Computed values

## BaSrGe4Sb4 in P2/m
HSE06 hybrid DFT results
remark: doubtful: it includes the strain energy of another functional's geometry
excess enthalpy over a mechanical mixture of R-3m SrGe2Sb2 and R-3m BaGe2Sb2: -0.535 meV/atom